Formula	Symmetry	Case	Method	r²SCAN adsorption energy E_ads of molecularly adsorbed H2 [eV]
Cu4Nd3Si4	Immm	(121) surface plane	r2SCAN	-0.16
Si2Ta	I4/mmm	(101) surface plane	r2SCAN	-0.46
Au4Ge4La3	Immm	(114) surface plane	r2SCAN	-0.15
Pd2CuAg5	P4/mmm	(112) surface	r2SCAN	-0.32
GeN3Ti4	P6_3/mmc	(10-13) surface plane	r2SCAN	-0.49
antiperovskite CCdNi3	-	(100) surface plane	r2SCAN	-0.51